{"formula": "α-cristobalite SiO2(101) with 4.9 single silanols per nm²", "case": "band of the umbrella of CH3 bonded to N (mixed with the antisymmetric deformation of CH3 bonded to N; 6 modes per cell) at the reacting site after the step Hf-O-H* + Hf(NMe2)4 → Hf-O-Hf(NMe2)3* + HNMe2 (earlier: HfCl4 binds at O-H and loses Cl as HCl, then H2O replaces the grafted group's Cl with OH, releasing HCl (three times)), 1.6 nm² cell", "xc": "rev-vdW-DF2", "remark": "not checked against measurements; the product may have lower forms", "infrared intensity (per cell, field normal to the surface) [km/mol]": 31}